DFT results

r2SCAN ΔSCF on r2SCAN+rVV10 geometries gives an O atom (in a molecule with no bond to the surface; bonded to P; accepting 2 H bonds from O) of intact adsorbed BuPO3H2 on (101)-oriented α-cristobalite SiO2 with a single-silanol surface concentration of 4.9 × 10¹⁴ cm⁻² (adsorbed at an areal density of 0.61/nm²) (remark: its lab check passed, but had no case like this) a binding energy Eb of the oxygen 1s level with respect to the vacuum level of the surface without adsorbates (calibrated to one measured line) of 536.91 eV, a ΔBE(O 1s) vs. the substrate peak of -1.06 eV, an O 1s core-level shift excluding final-state screening, relative to the same line of the substrate of -0.87 eV and an O 1s XPS shift due to final-state effects, measured from the substrate's own peak of -0.19 eV. HSE06 ΔSCF on r2SCAN+rVV10 geometries predicts that an O atom (bonded to C and Si, and to Hf of the surface; one of 2 alike) of intact adsorbed Si(OEt)4 on amorphous HfO2 with 6.7 OH per nm² (coverage 0.84 per nm²) (remark: its lab check passed, but had no case like this; one small patch, and a learned potential made the glass; a bond of the surface opens) has a binding energy Eb of the oxygen 1s level with respect to the vacuum level of the surface without adsorbates (calibrated to one measured line) of 537.29 eV and a ΔBE(O 1s) vs. the substrate peak of 2.94 eV.